Computed values

Task: estimate the r²SCAN result for TlGaF₆ in P312, No. 149.
Answer: conduction-band density of states effective mass 0.49 m0, electron effective mass in the lightest direction 0.47 m0, heaviest principal electron mass 0.52 m0, vertical energy gap from the conduction band edge to the next band up 5.00 eV, hole DOS mass 5.00 m0 and smallest principal effective mass of holes 3.39 m0

Task: estimate the r²SCAN result for Na₂CdBr₂F₂ in I4/mmm, No. 139.
Answer: conduction-band density of states effective mass 0.41 m0, electron effective mass in the lightest direction 0.38 m0, heaviest principal electron mass 0.43 m0, vertical energy gap from the conduction band edge to the next band up 3.16 eV, hole DOS mass 10.21 m0 and smallest principal effective mass of holes 2.17 m0

Q: What does r2SCAN+rVV10 give for Hg₂CdF₆ in I4/mmm, No. 139?
A: The conduction-band density of states effective mass is 0.35 m0, the electron effective mass in the lightest direction is 0.36 m0, the heaviest principal electron mass is 0.36 m0, the vertical energy gap from the conduction band edge to the next band up is 2.97 eV, the hole DOS mass is 18.28 m0 and the smallest principal effective mass of holes is 9.62 m0.

Q: What does r2SCAN+rVV10 give for NaBiF6 in R-3?
A: The conduction-band density of states effective mass is 1.21 m0, the electron effective mass in the lightest direction is 1.27 m0, the heaviest principal electron mass is 1.28 m0, the hole DOS mass is 36.00 m0, the smallest principal effective mass of holes is 12.83 m0 and the VB1–VB2 splitting at the VBM is 0.00 eV.